Simulation summary

At the PBE+U level, K2Ti4Mn2O13 in C2/m, No. 12 shows a lattice parameter a of 15.94 Å, a unit cell dimension b of 3.821 Å, a c-axis length of 9.093 Å and a ∠(a, c) of the conventional cell of 101.1 degrees.

At the PBE+D3(BJ) level, GaB3N2P2 in Cm, No. 8 (+2% equibiaxial strain in (001)) shows a lattice parameter a of 12.28 Å, a unit cell dimension b of 2.944 Å, a c-axis length of 10.01 Å, a crystal density of 3.532 g/cm³, an avg. NN distance rNN of 1.684 Å and a d_min(B–first shell) of 1.406 Å.

At the PBEsol level, a two-dimensional structure of tin(II) oxide shows a lattice parameter a of 3.779 Å, an avg. NN distance rNN of 2.226 Å, a thickness between the outermost atoms of 2.352 Å, a d_min(O–first shell) of 2.226 Å and a longest O bond length in the first coordination shell of 2.226 Å.

At the PBEsol level, W3MoGe3Si5 in P4mm, No. 99 (+2.4% equibiaxial strain in (001)) shows a lattice parameter a of 3.316 Å, a c-axis length of 15.79 Å, a crystal density of 9.615 g/cm³, an avg. NN distance rNN of 2.589 Å, a d_min(Si–first shell) of 2.556 Å and a longest Si bond length in the first coordination shell of 2.720 Å.

According to r2SCAN, GeScBiTe4 in I-4m2, No. 119 has a lattice parameter a of 6.078 Å, a c-axis length of 12.06 Å, a crystal density of 6.239 g/cm³, an avg. NN distance rNN of 2.935 Å, a d_min(Sc–first shell) of 2.916 Å and a longest Sc bond length in the first coordination shell of 3.040 Å.

At the PBEsol level, HfZrMn4 in P63mc (no spin) shows a lattice parameter a of 4.843 Å, a c-axis length of 8.034 Å, a crystal density of 9.963 g/cm³ and an avg. NN distance rNN of 2.540 Å.

At the PBE level, Ta4Rh3Co9 in P-6m2, No. 187 shows a lattice parameter a of 5.285 Å and a c-axis length of 8.452 Å.

According to PBE, V2MnB2 in Pnnm has a lattice parameter a of 6.956 Å, a unit cell dimension b of 9.133 Å and a c-axis length of 2.964 Å.

According to PBEsol, Ag2NiSn in Pm, No. 6 has a lattice parameter a of 5.194 Å, a unit cell dimension b of 4.446 Å, a c-axis length of 5.652 Å, a crystal density of 10.00 g/cm³, an avg. NN distance rNN of 2.688 Å and a ∠(a, c) of the conventional cell of 90.30 degrees.

At the PBEsol level, In3Ga2As2Sb3 in Cm, No. 8 (+0.75% uniaxial deformation along [100]) shows a lattice parameter a of 14.64 Å, a unit cell dimension b of 4.361 Å, a c-axis length of 10.70 Å, a crystal density of 5.615 g/cm³, an avg. NN distance rNN of 2.596 Å and a d_min(As–first shell) of 2.478 Å.

At the PBE level, AuCu2Sn in Amm2 (+0.5% biaxial strain in the (001) plane) shows a lattice parameter a of 4.374 Å, a unit cell dimension b of 5.977 Å, a c-axis length of 10.14 Å, a crystal density of 11.09 g/cm³, an avg. NN distance rNN of 2.718 Å and a d_min(Sn–first shell) of 2.772 Å.

According to PBE, Ca2ZnO3 in Immm, No. 71 has a lattice parameter a of 3.294 Å, a unit cell dimension b of 4.760 Å, a c-axis length of 9.807 Å, a crystal density of 4.181 g/cm³, an avg. NN distance rNN of 2.270 Å and a d_min(O–first shell) of 2.237 Å.

At the PBE level, Pb4HgSnS6 in P-3m1, No. 164 shows a lattice parameter a of 4.189 Å, a c-axis length of 20.35 Å, a crystal density of 7.198 g/cm³ and an avg. NN distance rNN of 2.935 Å.

At the PBEsol level, Sn5GeSi4 in R3m (-1% biaxial strain in the (11-20) plane) shows a lattice parameter a of 4.194 Å, a c-axis length of 52.25 Å, a crystal density of 4.826 g/cm³, an avg. NN distance rNN of 2.537 Å, a d_min(Ge–first shell) of 2.404 Å and a longest Ge bond length in the first coordination shell of 2.520 Å.

According to PBE, Ba2ZrTiO6 in P4/mmm, No. 123 (+0.75% equibiaxial strain in (001)) has a lattice parameter a of 5.861 Å, a c-axis length of 4.131 Å, a crystal density of 5.965 g/cm³, an avg. NN distance rNN of 2.209 Å, a d_min(Ba–first shell) of 2.926 Å and a longest Ba bond length in the first coordination shell of 2.930 Å.

According to PBEsol, Cd2Zn6S5Se3 in P3m1 has a lattice parameter a of 3.927 Å, a c-axis length of 26.01 Å, a crystal density of 4.850 g/cm³, an avg. NN distance rNN of 2.377 Å, a d_min(Se–first shell) of 2.428 Å and a longest Se bond length in the first coordination shell of 2.606 Å.

According to r²SCAN+D3(BJ), TaPI in P-6m2, No. 187 has a lattice parameter a of 3.636 Å, a c-axis length of 24.31 Å, a crystal density of 8.085 g/cm³ and an avg. NN distance rNN of 2.621 Å.

At the PBE level, Ni5Au2 in C2/m, No. 12 (-2% equibiaxial strain in (001)) shows a lattice parameter a of 8.210 Å, a unit cell dimension b of 3.588 Å, a c-axis length of 6.120 Å, a crystal density of 12.79 g/cm³, an avg. NN distance rNN of 2.549 Å and a d_min(Ni–first shell) of 2.518 Å.

At the PBE+U level, SrHoFe2O5 in P4/nmm, No. 129 shows a lattice parameter a of 5.518 Å and a c-axis length of 7.704 Å.

At the PBEsol level, tetragonal molybdenum monoboride (-1% uniaxial deformation along [110]) shows a lattice parameter a of 3.091 Å, a c-axis length of 16.95 Å, a crystal density of 8.761 g/cm³, an avg. NN distance rNN of 2.071 Å, a d_min(Mo–first shell) of 2.284 Å and a longest Mo bond length in the first coordination shell of 2.501 Å. Measurements on unstrained MoB (MoB type, I41/amd) find a = 3.11 Å. Measurements on unstrained MoB (α, I41/amd) find a density of 8.8 g/cm³.

At the PBE+D3(BJ) level, elemental sulfur in P3121, No. 152 (remark: doubtful) shows a lattice parameter a of 4.326 Å.

According to PBE, TiMoSi4 in Amm2, No. 38 (+3% equibiaxial strain in (001)) has a lattice parameter a of 3.671 Å, a unit cell dimension b of 3.590 Å, a c-axis length of 13.21 Å, a crystal density of 4.887 g/cm³, an avg. NN distance rNN of 2.547 Å and a d_min(Mo–first shell) of 2.629 Å.

At the rev-vdW-DF2 level, Si3C2Ge in P3m1, No. 156 (at a pressure of 2 GPa) shows a lattice parameter a of 3.019 Å, a c-axis length of 20.55 Å, a crystal density of 3.705 g/cm³, an avg. NN distance rNN of 1.974 Å, a d_min(C–first shell) of 1.853 Å and a longest C bond length in the first coordination shell of 1.911 Å.

At the PBE+D3(BJ) level, BiSb3Se6 in R3m, No. 160 shows a lattice parameter a of 4.054 Å, a c-axis length of 56.28 Å, a crystal density of 6.517 g/cm³, an avg. NN distance rNN of 2.850 Å, a d_min(Se–first shell) of 2.804 Å and a longest Se bond length in the first coordination shell of 3.055 Å.

At the PBEsol level, In5Al2P2As5 in R3m, No. 160 (-1% uniaxial deformation along [0001]) shows a lattice parameter a of 4.190 Å, a c-axis length of 71.03 Å, a crystal density of 4.912 g/cm³, an avg. NN distance rNN of 2.527 Å, a d_min(As–first shell) of 2.439 Å and a longest As bond length in the first coordination shell of 2.633 Å.

According to PBE+U, YTlNi6O8 in Pm-3, No. 200 has a lattice parameter a of 5.678 Å.

According to PBEsol, Hf3ZrO8 in P-42m, No. 111 (-2.4% equibiaxial strain in (001)) has a lattice parameter a of 4.915 Å, a c-axis length of 5.203 Å, a crystal density of 9.971 g/cm³, an avg. NN distance rNN of 2.034 Å, a d_min(Zr–first shell) of 2.055 Å and a longest Zr bond length in the first coordination shell of 2.055 Å.

According to r2SCAN, Nb8CN7 in C2/m (-1% uniaxial strain along [100]) has a lattice parameter a of 10.24 Å, a unit cell dimension b of 5.993 Å, a c-axis length of 7.555 Å, a crystal density of 8.314 g/cm³, an avg. NN distance rNN of 2.199 Å and a d_min(Nb–first shell) of 2.198 Å.

At the PBE level, delta2-molybdenum mononitride (at a pressure of 5 GPa) shows a lattice parameter a of 2.843 Å, a c-axis length of 5.670 Å, a crystal density of 9.202 g/cm³, an avg. NN distance rNN of 2.169 Å, a d_min(N–first shell) of 2.169 Å and a longest N bond length in the first coordination shell of 2.169 Å. Experiment gives MoN (hexagonal) at ambient pressure a density of 9.18 g/cm³ (theoretical density).

According to PBE, TiNiCuAl in P4mm has a lattice parameter a of 2.865 Å, a c-axis length of 6.529 Å, a crystal density of 6.107 g/cm³ and an avg. NN distance rNN of 2.543 Å.

At the r2SCAN level, SnSi7 in P3m1, No. 156 (+2.4% uniaxial deformation along [0001]) shows a lattice parameter a of 3.910 Å, a c-axis length of 13.35 Å, a crystal density of 2.962 g/cm³, an avg. NN distance rNN of 2.407 Å, a d_min(Si–first shell) of 2.385 Å and a longest Si bond length in the first coordination shell of 2.645 Å.

At the r2SCAN level, WO3 in P-421m (+2.4% biaxial strain in the (001) plane) shows a lattice parameter a of 7.773 Å, a c-axis length of 3.756 Å, a crystal density of 6.786 g/cm³, an avg. NN distance rNN of 1.814 Å, a d_min(O–first shell) of 1.785 Å and a longest O bond length in the first coordination shell of 2.116 Å. Measurements on unstrained WO3 (P21/c) find a density of 7.16 g/cm³.